Simulation summary

- 4H-carborundum, Cl(C), 4H polytype, charge -1, on the C site with 4 Si at 1.88 to 1.90 Å, atom: Cl with 4 Si at 2.19 to 2.65 Å, part of the defect: r2SCAN ΔSCF (remark: such values missed their lab check, which had only other elements) core-level Cl 2p binding-energy shift (relative to Cl on C's site at charge +3) -2.43 eV, initial-state part of the Cl 2p shift (relative to Cl on C's site at charge +3) -2.54 eV, final-state (screening) part of the Cl 2p shift (relative to Cl on C's site at charge +3) 0.11 eV
- diamond cubic elemental silicon (Fd-3m), As(Si)-Cl(i) pair, charge 0, atom: Cl with 1 Si at 2.06 Å, part of the defect: r2SCAN ΔSCF (remark: such values missed their lab check, which had only other elements; one k-point can split like atoms by about 0.3 eV) core-level Cl 2p binding-energy shift (relative to interstitial Cl at charge +1) -1.58 eV, initial-state part of the Cl 2p shift (relative to interstitial Cl at charge +1) -1.67 eV, final-state (screening) part of the Cl 2p shift (relative to interstitial Cl at charge +1) 0.09 eV
- monoclinic zirconium oxide (P21/c), Cl(O)-O(i) pair, charge +1, on the O site with 3 Zr at 2.05 to 2.16 Å, atom: Cl with 4 Zr at 2.45 to 2.93 Å and 10 O at 2.59 to 3.10 Å, part of the defect: r2SCAN ΔSCF (remark: such values missed their lab check, which had only other elements) core-level Cl 2p binding-energy shift (relative to Cl on O's site at charge +1) -0.12 eV, initial-state part of the Cl 2p shift (relative to Cl on O's site at charge +1) -0.08 eV, final-state (screening) part of the Cl 2p shift (relative to Cl on O's site at charge +1) -0.04 eV
- α-aluminium oxide (R-3c), Cl(O)-Si(Al) pair, charge 0, atom: Cl with 3 Al at 2.12 to 2.21 Å and 5 O at 2.64 to 2.70 Å, part of the defect: HSE06 ΔSCF on r2SCAN geometries (remark: such values missed their lab check, which had only other elements) core-level Cl 2p binding-energy shift (relative to Cl on O's site at charge +1) -1.20 eV